* ZrSbAs (Pnma): r2SCAN+rVV10 volume 21.4 A^3/atom
* In2MoO6 (Pbcn): r²SCAN volume 12.1 A^3/atom
* AgNi3Pd5 (I4mm): r²SCAN (remark: the magnetic order is undecided) largest site-resolved magnetic moment 1.11 Bohr magnetons, magnitude of the spin polarisation P at the Fermi energy 63 %
* RuSiTi2 (Fm-3m): r²SCAN calculated density 6.41 g cm⁻³, energy relative to the most stable decomposition products 362 meV/atom, cohesive energy Ec 5.57 eV atom⁻¹, density of states at the Fermi level 1.21 per eV per atom
* Ti4RuGe (P21/m): r²SCAN heat of formation -0.47 eV atom⁻¹
* ZnSnN2 (P3m1): r2SCAN+rVV10 net spin moment 0.00 μ_B/atom
* C2TiU2 (C2): r²SCAN heat of formation -0.47 eV atom⁻¹
* O3SbTl (R-3): r²SCAN calculated density 6.79 g cm⁻³, cohesive energy Ec 4.03 eV atom⁻¹
* Mg3MoN4 (P6_3mc): r²SCAN calculated density 3.66 g cm⁻³, energy relative to the most stable decomposition products 8 meV/atom, cohesive energy Ec 4.73 eV atom⁻¹
* As2CaMg2 (P-3m1): HSE06 computed E_gap 1.90 eV
* MgBO2F (Pbca), gap: G0W0, wavelength: 150, thickness: 500: r2SCAN with independent particles and G0W0's gap, at 150 nm refractive index at 150 nm (for photon energies below the direct gap) 1.62, birefringence Δn at 150 nm for a photon energy below the direct gap 0.020
* AlHf3N5 (C2/m): PET-MAD, harmonic, on a structure that the potential relaxed and DFT didn't wavenumber of the lowest-lying q = 0 optical phonon computed with an ML potential (negative for an unstable mode) 63 1/cm, highest Γ-point phonon frequency without LO-TO splitting (machine-learning potential) 843 1/cm, lowest vibrational wavenumber among modes that double the unit cell (machine-learned force field, negative when imaginary) 37 1/cm, imaginary soft-mode frequency from an ML potential (most negative value, 0 if none) 0 1/cm, highest phonon frequency from a machine-learned interatomic potential 848 1/cm, MLIP-predicted mean phonon wavenumber 395 1/cm
* MnRbTe2 (I-4m2): r²SCAN shear modulus G 10 GPa, Young's modulus of elasticity 27 GPa
* InN2Sc (Pna2_1): r²SCAN volume 14.9 A^3/atom
* Co2Pd3 (P4_132): r²SCAN net spin moment 1.02 μ_B/atom
* GdNiO3 (Pnma): r²SCAN volume 10.7 A^3/atom
* (211) L12 GeNi3 surface: r²SCAN workfunction 4.64 eV
* VCuSi (Pnma): r²SCAN heat of formation -0.31 eV atom⁻¹
* CrGeNb (P-62m), double counting: fixed, bands: pbesol, kelvin: 600: PBEsol+DMFT at 600 K with a fixed double counting magnetic-ion PDOS normalized to the total DOS at the poorer DMFT gap edge (0 when the gap is absent or determined by a wide band) 0.00 %
* (021) GaLi2Mn2Te5 surface (P1): r²SCAN E_surf 0.35 J/m2
* NiMnS2 (R-3m): r2SCAN+rVV10 largest site-resolved magnetic moment 4.17 Bohr magnetons, saturation magnetization 0.57 T, energy advantage of parallel spin alignment over the best alternative arrangement -259 meV per magnetic atom
* Au2O3Se3S (P21/m): HSE06+D3 computed direct band gap 1.67 eV, calculated density 7.11 g cm⁻³
* GeO2Zr2 (I4/mmm): r²SCAN (remark: the magnetic order is undecided) net spin moment 0.07 μ_B/atom
* α-AgS2Sb (C2/c): HSE06 computed direct band gap 2.28 eV; vs measured: band gap 1.7 eV (miargyrite)
* (111) Co3Ni4Pt surface (Pmmm): r²SCAN workfunction 4.62 eV
* CuMgMnPtSe4 (P3m1): r2SCAN+rVV10 largest site-resolved magnetic moment 4.40 Bohr magnetons, saturation magnetization 0.00 T, magnitude of the spin polarisation P at the Fermi energy 0.00 %, energy advantage of parallel spin alignment over the best alternative arrangement -159 meV per magnetic atom
* (010) As2Te3 surface (P2_1/c): r2SCAN+D4 ionization energy 4.88 eV
* Ti4Mn2InAl (P-4m2), (101) surface: r²SCAN E_surf 2.07 J/m2
* CrInS5Zn2 (Pc): r2SCAN+rVV10 (remark: the magnetic order is undecided) largest site-resolved magnetic moment 2.87 Bohr magnetons, saturation magnetization 0.19 T, energy advantage of parallel spin alignment over the best alternative arrangement 0.0 meV per magnetic atom
* IrNi (P4/mmm): r2SCAN with spin-orbit coupling in second variation μ_orb of the most magnetic atom (r2SCAN) 0.003 Bohr magnetons
* AlGeSe (R-3m): HSE06 computed E_gap 1.30 eV
* Ba3HfSe5 (C2/m): r²SCAN net spin moment 0.00 μ_B/atom